Calculated properties

formula; space group; system; experiment; functional; remark; result
PbCdSSe; P4/mmm; -; -; LDA; -; "near-Fermi-level density of states (DOS, window half-width ≈ 0.2 eV) 0.164 states/eV per atom; average Fermi velocity 6.423 10⁵ m/s"
BaMgSe2; R-3m; -; -; MACE-MPA-0 (machine-learned potential); without LO-TO splitting; ω_max(Γ) 231 cm⁻¹
ErCoAgB2; I-4m2; -; -; MACE-MPA-0 (machine-learned potential); -; "C44 3.87 GPa; Poisson's ratio (Voigt–Reuss–Hill average) 0.407"
SnGeSi₁₀; Cm; -3% biaxial strain in (100), no Poisson relaxation; -; HSE06@PBE; -; computed Eg^dir 1.294 eV
GaSe (gallium(II) selenide); C2/m; -; -; PET-OMat-S+D3(BJ) (machine-learned potential); -; lowest zone-centre optic mode frequency (negative when imaginary) 93.51 cm⁻¹
YInN₂; P4/mmm; -; -; PET-MAD-S 1.6 (machine-learned potential); -; "isotropic shear modulus μ (Hill approximation) 107.2 GPa; modulus of elasticity (Hill average) 263.2 GPa; C11 321.5 GPa; C12 73.04 GPa; C13 91.17 GPa; C33 297.9 GPa"
LiMgF3; Pm-3m; -; -; PBEsol; -; bulk modulus B0 75 GPa
Sb₂Se; I4₁/amd; -; -; PBEsol; -; "density ρ 6.385 g cm⁻³; mean nearest-neighbour distance 2.847 Å; length of lattice vector a 7.778 Å; c lattice constant 5.546 Å; average nearest-neighbor distance at the 6-coordinate Sb site 3.002 Å"
Tl₆SiGeF₁₄; Cmmm; (100) plane strained biaxially by -1.2%; -; r2SCAN; -; "energy difference ΔE with respect to the unstrained lattice 1.558 meV atom⁻¹; avg. in-plane stress (+ = tension) -0.884 GPa"
GaAl₃Sb₂As₂; R3m; -; -; PBEsol; -; lowest zone-centre optic mode frequency (negative when imaginary) 42.35 cm⁻¹
AuAl; Cmmm; -; AuAl (distorted MnP (B31) type, P21/m): density 11 g/cm³ (X-ray density, Guinier X-ray diffraction); r2SCAN; -; "density ρ 11.02 g cm⁻³; mean nearest-neighbour distance 2.643 Å; length of lattice vector a 4.471 Å; unit-cell edge length b 5.356 Å; c lattice constant 2.819 Å; average nearest-neighbor distance at the 10-coordinate Al site 2.831 Å"
HfZrSi2; P21/c; -; -; PBEsol; -; atomic volume 17 A^3/atom
TaSbO₅; Pm; -; -; GW (G0W0 from PBE); -; computed band-gap energy 2.9 eV
Ga4B3P7; Cm; +3% uniaxial strain along [001]; -; PBEsol; -; me* 0.32 m_0
ZrRuCoSi₂; I4̄m2; -; -; PET-OMat-S (machine-learned potential); -; atomic volume 15 A^3/atom
InGe₂SbS₅; -; sheet, +2.4% in-plane biaxial strain; -; GLLB-SC; -; me* 0.26 m_0